Simulation summary

tetragonal Gd$_{2}$Au$_{5}$Al$_{10}$Si$_{2}$ [I4/mmm], (001) slab, top layer Au, then 2 Al and Au | r²SCAN | work function 4.2 eV
tetragonal YCoGa$_{5}$ [P4/mmm], (101) slab, top layer Y, then Ga | r²SCAN | work function 2.9 eV
tetragonal Y$_{5}$Ni$_{2}$Bi [I4/mcm], (101) slab, top layer a half layer of Y, then Y and Ni | r²SCAN | work function 2.8 eV
VAl10 [Fd-3m], (111) surface, ending in 3 Al over 3 Al and 6 Al | r²SCAN | work function 4.5 eV
cubic VRuAs [F-43m], (111) slab, top layer V, then Ru | r²SCAN | work function 3.8 eV
tetragonal TiCuSi$_{2}$ [P4/nmm], (112) slab, top layer Si, then Ti | r²SCAN | work function 4.5 eV
CeRu4P12 [Im-3], (211) surface, ending in P over P, P, P and Ru2P2 | r²SCAN | work function 5.2 eV
tetragonal TiWN$_{2}$ [P4/mmm], (110) slab, top layer TiWN$_{2}$, then TiWN$_{2}$ | r²SCAN | work function 3.3 eV
trirutile-type magnesium bismuthate, (201) slab, top layer O, then Bi, O, O and Mg | r²SCAN | work function 5.5 eV
orthorhombic CaAuSn [Imm2], (001) slab, top layer Ca, then 2 Sn | r²SCAN | work function 3.1 eV
Heusler Fe$_{2}$VGa, (111) slab, top layer Fe, then Ga | r²SCAN | work function 3.7 eV
tetragonal YCoIn$_{5}$ [P4/mmm], (112) slab, top layer 2 In, then YCoIn | r²SCAN | work function 4.2 eV
Heusler ScCu$_{2}$In, (100) slab, top layer ScIn, then 2 Cu | r²SCAN | work function 3.9 eV
cubic La$_{3}$Ru$_{4}$Sn$_{13}$ [Pm-3n], (100) slab, top layer La$_{2}$Sn$_{5}$, then 2 Sn | r²SCAN | work function 3.7 eV
monoclinic Rh$_{3}$IrGe$_{4}$ [Pm], (10-1) slab, top layer Ge, then Ge and RhIr | r²SCAN | work function 5.0 eV
triclinic GeV$_{2}$O$_{6}$ [P-1], (010) slab, top layer O, then O and V | r²SCAN | work function 6.0 eV